DD-PBE0 run on oxygen vacancy (V_O) in a-SnO2 (remark: a learned potential made the glass; not checked against measurements; some of its traps are shallow in r2SCAN, and may ionise in a larger cell; at some sites another trap is over 1 eV lower) finished: standard deviation over sites of the transition level (+2/0) = 0.60 eV, standard deviation over sites of the transition level (+2/0, after any downhill hop at each charge) = 0.54 eV, standard deviation over sites of the transition level (+2/0, with both charges kept at one site) = 0.53 eV